Computed values

Compound; Symmetry; System; Theory; Remark; Result
wurtz-kesterite Ag₂CdSnS₄; -; cadmium-on-tin antisite defect (CdSn); r2SCAN+rVV10 with HSE06 band edges; further charges may be stable; "number of unpaired electrons (q = 0) 0.00; number of unpaired electrons (q = -1) 1; number of unpaired electrons (q = -2) 0.00"
Sr₃As₄; Fdd2; carbon on the arsenic site (CAs), Wyckoff site 16b, x = 0.09, y = 0.5, z = 0.0; r2SCAN+rVV10 with HSE06 band edges; -; "(+/0) thermodynamic transition level above the valence band edge 0.62 eV; (+/0) thermodynamic transition level below the conduction band edge 0.52 eV; (0/-) thermodynamic transition level above the valence band edge 0.94 eV; (0/-) thermodynamic transition level below the conduction band edge 0.21 eV"
ZrSe2S; P21/m; (001) surface, ending in 2 Se over Zr, from the bulk band edges; DFT-HSE06; -; IP 6.16 eV
Ca₂(Se₂O₅)(SeO₃); P-1; interstitial calcium (Caᵢ); r2SCAN with HSE06 band edges; further charges may be stable; "(2+/+) thermodynamic transition level above the valence band edge 2.13 eV; (2+/+) thermodynamic transition level below the conduction band edge 2.79 eV; (+/0) thermodynamic transition level above the valence band edge 2.74 eV; (+/0) thermodynamic transition level below the conduction band edge 2.18 eV"
ordered In₀.₂₅Ga₀.₇₅N; P3m1; nickel on the gallium site (NiGa), 1b site (1/3, 2/3, 0.26); r2SCAN with HSE06 band edges; further charges may be stable; "number of unpaired electrons (q = 0) 3; number of unpaired electrons (q = -1) 2"
DyFe₄Al₈ (101) surface; I4/mmm; DyFe₂Al₂-terminated, with Al beneath; DFT-r2SCAN; -; workfunction 3.89 eV
NaVSe₂ (01-12) surface; R-3m; Se-terminated, with NaV beneath; DFT-r2SCAN; -; sphere-integrated magnetisation of the outermost vanadium atoms 1.65 μ_B
Sr₂P₂Se₆; R-3; -; r2SCAN+rVV10; -; "E_hull 88 meV per atom; cohesion energy 3.78 eV/atom; density 4.21 g/cm³"